According to r2SCAN meta-GGA, Ge1 In2 N4 Zn1 in I-42m has a volume of 13.4 Å³ per atom. At the r2SCAN+U+rVV10 level, Fe1 O5 Re1 in P4/n shows a volume of 12.5 Å³ per atom. According to DFT (PBEsol), C1 Nb1 Ta1 in P3m1 has a volume of 13.7 Å³ per atom. According to r2SCAN meta-GGA, Mg1 N2 W1 in P-6m2 has a bulk modulus of 274 GPa. At the G0W0 with spin-orbit coupling level, F20 O4 Si1 Te4 in I-4 shows a computed band gap of 8.69 eV. At the r2SCAN+D4 level, Hf1 Te5 in Cmcm shows an exfoliation energy of 13.3 meV/Å². At the r2SCAN meta-GGA level, Li5 N3 Zn2 in R3m shows a density of 3.06 g/cm³, an energy above competing phases of 79 meV/atom and a cohesive energy of 2.89 eV/atom. At the r2SCAN+rVV10 level, I3 Y1 in R-3 shows a formation energy of -1.62 eV per atom. As measured, it has a formation enthalpy of -599.5 kJ/mol, or -1.553 eV/atom (BiI3 type). At the r2SCAN+rVV10 level, As6 Gd1 S36 Sb17 in P1 (remark: the magnetic order is undecided) shows a largest atomic moment of 6.98 μB, a magnetisation of 0.06 T and a lead of parallel spins over the best other order of 0.0 meV per magnetic atom. According to r2SCAN meta-GGA, Mg45 Sc1 Y12 in R3m (remark: the magnetic order is undecided) has a magnetic moment of 0.02 μB per atom. According to r2SCAN meta-GGA, Ca2 Ge3 Y3 in P63/mcm has a volume of 25.9 Å³ per atom. According to a learned potential, on a structure that the potential relaxed and DFT didn't, Ti3SiB4 in Pmmm has a volume by a learned potential, on a structure that it relaxed and DFT didn't of 9.84 Å³ per atom, a formation energy by a learned potential, on a structure that it relaxed and DFT didn't of -0.820 eV per atom and an energy above rivals by a learned potential, on a structure that it relaxed and DFT didn't of 145 meV per atom. According to r2SCAN meta-GGA, Sc4Hf3Zr2C6N2HF in R3m has a density of 7.33 g/cm³, an energy above competing phases of 28 meV/atom, a cohesive energy of 6.97 eV/atom and a states at Fermi level of 0.09 per eV per atom. According to r2SCAN meta-GGA, C1 Ta1 in I4/mmm has a density of 13.94 g/cm³, an energy above competing phases of 427 meV/atom, a cohesive energy of 8.05 eV/atom and a states at Fermi level of 0.35 per eV per atom. In experiments on C1 Ta1 (cubic, Fm-3m), the density is 14.5 g/cm³ (293 K) and the cohesive energy is 8.51 eV per atom (atomization energy from thermochemical data at 298 K). According to derived from HSE06, and from the study of self-trapping (r2SCAN+rVV10, with the carrier's self-interaction removed), with any spin-orbit correction, F5 K2 O1 Sb1 in Cm has a computed band gap, with any spin-orbit shift, less the depth of the self-trapped hole's level of 2.01 eV. At the HSE06 hybrid DFT level, Ir1 O6 Sr3 in R-3c shows a computed least direct gap of 2.30 eV.